Computed values

With transition-state theory on r²SCAN+rVV10 (no better than guessing on published processes), we obtain for the initial uptake of HfCl4 after the inhibitor bis(dimethylamino)dimethylsilane (100 Pa; a full layer wherever it stays) on bare Cu(111) vs. β-Si3N4(0001), σ(OH) = 6.0 nm⁻², σ(NH) = 6.0 nm⁻² (10 Pa precursor partial pressure) (remark: this method missed its lab check on sticking probabilities; first steps on ideal surfaces, not a film's selectivity; the limits are for a further step that takes 1 s or no time; the slab has a lower form; this approach missed its lab check on selectivity; uptake on hydroxylated Si3N4 may be too low) a lower limit of log10 of the uptake rate on Cu(111) over that on hydroxylated Si3N4 (150 °C) of 8.7, a lower limit of log10 of the uptake rate on Cu(111) over that on hydroxylated Si3N4 (250 °C) of 4.9, a lower limit of log10 of the uptake rate on Cu(111) over that on hydroxylated Si3N4 (350 °C) of 2.4, a upper limit of log10 of the uptake rate on Cu(111) over that on hydroxylated Si3N4 (150 °C) of 11.7, a upper limit of log10 of the uptake rate on Cu(111) over that on hydroxylated Si3N4 (250 °C) of 10.5 and a upper limit of log10 of the uptake rate on Cu(111) over that on hydroxylated Si3N4 (350 °C) of 9.6.